First-principles data

Si(NHSiH3)3-NH2 + NH4⁺/HF2⁻ reaction in water (Si–N cleavage, silicon nitride cluster model), 3 further explicit waters, etchant at 1 mol/L, its parts already together, associative path by ωB97M-V/SMD//B3LYP-D4 (remark: this method missed its lab check; ωB97M-V's Si-N barriers are far below those from measured etch rates) → gas-phase electronic part of the Gibbs energy barrier at 25 °C -58.0 kJ/mol, continuum solvation part of the Gibbs energy barrier at 25 °C 6.8 kJ/mol, zero-point part of the Gibbs energy barrier at 25 °C 23.0 kJ/mol, thermal enthalpy part of the Gibbs energy barrier at 25 °C -3.9 kJ/mol, entropic (-TΔS) part of the Gibbs energy barrier at 25 °C 63.3 kJ/mol
aqueous-phase Si–F bond scission by water, assisted by HF, in a Si(OSiH3)2(OH)–F cluster representing fluorinated SiO2, 3 further explicit waters, etchant at 1 mol/L, associative path by ωB97M-V/SMD//B3LYP-D4 (remark: this method missed its lab check) → gas-phase electronic part of the Gibbs energy barrier at 25 °C 4.3 kJ/mol, continuum solvation part of the Gibbs energy barrier at 25 °C -4.2 kJ/mol, zero-point part of the Gibbs energy barrier at 25 °C 13.0 kJ/mol, thermal enthalpy part of the Gibbs energy barrier at 25 °C -5.6 kJ/mol, entropic (-TΔS) part of the Gibbs energy barrier at 25 °C 68.1 kJ/mol
oxidation of the Ge–Si bond in Ge(OSiH3)3-SiH3 (a cluster model of native-oxide-covered SiGe) by aqueous peracetic acid, 3 further explicit waters, etchant at 1 mol/L, multistep oxidation by ωB97M-V/SMD//B3LYP-D4 (remark: this method missed its lab check; ωB97M-V's barriers for Ge and SiGe are far above those from measured etch rates) → gas-phase electronic part of the Gibbs energy barrier at 25 °C 52.5 kJ/mol, continuum solvation part of the Gibbs energy barrier at 25 °C 7.9 kJ/mol, zero-point part of the Gibbs energy barrier at 25 °C -4.5 kJ/mol, thermal enthalpy part of the Gibbs energy barrier at 25 °C 0.3 kJ/mol, entropic (-TΔS) part of the Gibbs energy barrier at 25 °C 0.0 kJ/mol
aqueous oxidation of the Si-Si bond of SiH2(OH)-Si(SiH3)(GeH3)2 (a cluster model of SiGe) by HO2⁻, 3 further explicit waters, etchant at 1 mol/L, multistep oxidation by ωB97M-V/SMD//B3LYP-D4 (remark: this method missed its lab check) → gas-phase electronic part of the Gibbs energy barrier at 25 °C -9.9 kJ/mol, continuum solvation part of the Gibbs energy barrier at 25 °C 36.5 kJ/mol, zero-point part of the Gibbs energy barrier at 25 °C -1.8 kJ/mol, thermal enthalpy part of the Gibbs energy barrier at 25 °C -0.8 kJ/mol, entropic (-TΔS) part of the Gibbs energy barrier at 25 °C 3.9 kJ/mol
breaking of the Si–C bond in Si(CH2SiH3)(OH)2-CH2SiH3 (model cluster for SiC or SiCO) by aqueous HF, 3 further explicit waters, etchant at 1 mol/L, dissociative path by ωB97M-V/SMD//B3LYP-D4 (remark: this method missed its lab check) → gas-phase electronic part of the Gibbs energy barrier at 25 °C 119.4 kJ/mol, continuum solvation part of the Gibbs energy barrier at 25 °C -12.8 kJ/mol, zero-point part of the Gibbs energy barrier at 25 °C -5.2 kJ/mol, thermal enthalpy part of the Gibbs energy barrier at 25 °C 3.7 kJ/mol, entropic (-TΔS) part of the Gibbs energy barrier at 25 °C 42.9 kJ/mol
wet-etch step in which HF and H3O⁺ in water jointly break the Al-O bond of the Al2O3 cluster model Al(OH)F(H2O)-OAl(OH)2(H2O), 3 further explicit waters, etchant at 1 mol/L, its parts already together, a path on which the metal first binds the new group by ωB97M-V/SMD//B3LYP-D4 (remark: this method missed its lab check; the metal has fewer neighbors than in many solids, so may react far more easily than its film; the metal may hold too few waters; ωB97M-V's barriers on metals are below measured ones; forms with a further bridge, which can be much lower, were left out) → gas-phase electronic part of the Gibbs energy barrier at 25 °C 38.6 kJ/mol, continuum solvation part of the Gibbs energy barrier at 25 °C 19.5 kJ/mol, zero-point part of the Gibbs energy barrier at 25 °C -3.8 kJ/mol, thermal enthalpy part of the Gibbs energy barrier at 25 °C -0.6 kJ/mol, entropic (-TΔS) part of the Gibbs energy barrier at 25 °C -0.2 kJ/mol
acid-hydrolytic rupture of the Si–N linkage of Si(NHSiH3)3-NH2 (a molecular model of silicon nitride) by H3O⁺ in aqueous media, 3 further explicit waters, etchant at 1 mol/L, associative path by ωB97M-V/SMD//B3LYP-D4 (remark: this method missed its lab check; ωB97M-V's Si-N barriers are far below those from measured etch rates) → gas-phase electronic part of the Gibbs energy barrier at 25 °C 16.9 kJ/mol, continuum solvation part of the Gibbs energy barrier at 25 °C 14.0 kJ/mol, zero-point part of the Gibbs energy barrier at 25 °C -3.5 kJ/mol, thermal enthalpy part of the Gibbs energy barrier at 25 °C -3.3 kJ/mol, entropic (-TΔS) part of the Gibbs energy barrier at 25 °C 6.6 kJ/mol
the aqueous cleavage of the Hf-N bond of Hf(NH2)3-NHHf(NH2)3 (a cluster model of a nitrogen-rich nitride of Hf) by HF with H3O⁺, 3 further explicit waters, etchant at 1 mol/L, its parts already together, a path on which the metal first binds the new group by ωB97M-V/SMD//B3LYP-D4 (remark: this method missed its lab check; the metal has fewer neighbors than in many solids, so may react far more easily than its film; the metal may hold too few waters; ωB97M-V's barriers on metals are below measured ones; forms with a further bridge, which can be much lower, were left out) → gas-phase electronic part of the Gibbs energy barrier at 25 °C 95.9 kJ/mol, continuum solvation part of the Gibbs energy barrier at 25 °C -37.3 kJ/mol, zero-point part of the Gibbs energy barrier at 25 °C -8.9 kJ/mol, thermal enthalpy part of the Gibbs energy barrier at 25 °C 1.6 kJ/mol, entropic (-TΔS) part of the Gibbs energy barrier at 25 °C -7.2 kJ/mol
the aqueous oxidation of the Si-Si bond of Si(SiH3)2(OH)-SiH3 (a cluster model of silicon) by H2O2 with NH3, 3 further explicit waters, etchant at 1 mol/L, its parts already together, multistep oxidation by ωB97M-V/SMD//B3LYP-D4 (remark: this method missed its lab check) → gas-phase electronic part of the Gibbs energy barrier at 25 °C 28.5 kJ/mol, continuum solvation part of the Gibbs energy barrier at 25 °C -48.1 kJ/mol, zero-point part of the Gibbs energy barrier at 25 °C 13.1 kJ/mol, thermal enthalpy part of the Gibbs energy barrier at 25 °C -2.3 kJ/mol, entropic (-TΔS) part of the Gibbs energy barrier at 25 °C 61.0 kJ/mol
the aqueous cleavage of the Si-Si bond of Si(SiH3)(SnH3)(OH)-SiH3 (a cluster model of SiGeSn) by OH⁻, 3 further explicit waters, etchant at 1 mol/L, associative path by ωB97M-V/SMD//B3LYP-D4 (remark: this method missed its lab check) → gas-phase electronic part of the Gibbs energy barrier at 25 °C 69.3 kJ/mol, continuum solvation part of the Gibbs energy barrier at 25 °C -19.2 kJ/mol, zero-point part of the Gibbs energy barrier at 25 °C -10.1 kJ/mol, thermal enthalpy part of the Gibbs energy barrier at 25 °C -4.3 kJ/mol, entropic (-TΔS) part of the Gibbs energy barrier at 25 °C 13.5 kJ/mol
wet-etch step in which aqueous OH⁻ cleaves Ge(OH)3-Cl at the Ge-Cl bond, 3 further explicit waters, etchant at 1 mol/L, associative path by ωB97M-V/SMD//B3LYP-D4 (remark: this method missed its lab check) → gas-phase electronic part of the Gibbs energy barrier at 25 °C 7.4 kJ/mol, continuum solvation part of the Gibbs energy barrier at 25 °C 18.5 kJ/mol, zero-point part of the Gibbs energy barrier at 25 °C -0.4 kJ/mol, thermal enthalpy part of the Gibbs energy barrier at 25 °C -4.0 kJ/mol, entropic (-TΔS) part of the Gibbs energy barrier at 25 °C 13.1 kJ/mol
the aqueous cleavage of the Si-Si bond of SiH(NH2)2-SiH3 (a cluster model of silicon-rich nitride) by OH⁻, 3 further explicit waters, etchant at 1 mol/L, associative path by ωB97M-V/SMD//B3LYP-D4 (remark: this method missed its lab check) → gas-phase electronic part of the Gibbs energy barrier at 25 °C -80.3 kJ/mol, continuum solvation part of the Gibbs energy barrier at 25 °C 57.0 kJ/mol, zero-point part of the Gibbs energy barrier at 25 °C 11.5 kJ/mol, thermal enthalpy part of the Gibbs energy barrier at 25 °C -3.2 kJ/mol, entropic (-TΔS) part of the Gibbs energy barrier at 25 °C 59.0 kJ/mol
Si(CH3)2(OH)–OSi(OH)3 + F⁻(aq) (Si–O cleavage, low-k OSG cluster model), 3 further explicit waters, etchant at 1 mol/L, direct path with no adduct by ωB97M-V/SMD//B3LYP-D4 (remark: this method missed its lab check; a lower path may exist) → gas-phase electronic part of the Gibbs energy barrier at 25 °C -68.0 kJ/mol, continuum solvation part of the Gibbs energy barrier at 25 °C 84.1 kJ/mol, zero-point part of the Gibbs energy barrier at 25 °C 18.1 kJ/mol, thermal enthalpy part of the Gibbs energy barrier at 25 °C -6.0 kJ/mol, entropic (-TΔS) part of the Gibbs energy barrier at 25 °C 71.2 kJ/mol
Si-Si bond cleavage in SiH(SiH3)(OH)-SiH3 (a cluster model of silicon) by HF in aqueous solution, 3 further explicit waters, etchant at 1 mol/L, associative path by ωB97M-V/SMD//B3LYP-D4 (remark: this method missed its lab check) → gas-phase electronic part of the Gibbs energy barrier at 25 °C 83.7 kJ/mol, continuum solvation part of the Gibbs energy barrier at 25 °C -50.0 kJ/mol, zero-point part of the Gibbs energy barrier at 25 °C 3.7 kJ/mol, thermal enthalpy part of the Gibbs energy barrier at 25 °C 1.3 kJ/mol, entropic (-TΔS) part of the Gibbs energy barrier at 25 °C 46.1 kJ/mol
aqueous cleavage of the Si-O bond of SiH2(OH)-OSiH3 (a cluster model of hydrogen silsesquioxane) by water (helped by H3PO4), 3 further explicit waters, etchant at 1 mol/L, associative path by ωB97M-V/SMD//B3LYP-D4 (remark: this method missed its lab check) → gas-phase electronic part of the Gibbs energy barrier at 25 °C -3.3 kJ/mol, continuum solvation part of the Gibbs energy barrier at 25 °C 33.2 kJ/mol, zero-point part of the Gibbs energy barrier at 25 °C -6.7 kJ/mol, thermal enthalpy part of the Gibbs energy barrier at 25 °C -3.6 kJ/mol, entropic (-TΔS) part of the Gibbs energy barrier at 25 °C 59.2 kJ/mol
hydrolytic cleavage of the silicon–oxygen bond of the SiO2 model compound SiF3-OSi(OSiH3)3 by H3O⁺ in aqueous acid, 3 further explicit waters, etchant at 1 mol/L, associative path by ωB97M-V/SMD//B3LYP-D4 (remark: this method missed its lab check; probably too high, as the hydronium must stay beside the bond) → gas-phase electronic part of the Gibbs energy barrier at 25 °C 80.1 kJ/mol, continuum solvation part of the Gibbs energy barrier at 25 °C -100.4 kJ/mol, zero-point part of the Gibbs energy barrier at 25 °C 16.1 kJ/mol, thermal enthalpy part of the Gibbs energy barrier at 25 °C -8.0 kJ/mol, entropic (-TΔS) part of the Gibbs energy barrier at 25 °C 76.2 kJ/mol